Simulation summary

formula & case & method & remark & ¹⁷O quadrupole coupling constant (C_Q) [MHz] \\
\hline
amorphous InGaZnO4 of low density (4.75 g/cm³) & O atom (bonded to 1 In, 1 Ga and 1 Zn; 2.72 Å from the defect) at an O vacancy (charge 0; the missing O was bonded to 2 In, 1 Ga and 1 Zn; nearest metals Zn at 1.8 Å, Ga at 1.9 Å, In at 2.6 Å, In at 2.6 Å and Ga at 3.3 Å) & HSE06 on r2SCAN geometries & such values missed their lab check; a learned potential made the glass; the sign means little, as η is near 1 & 4.24 \\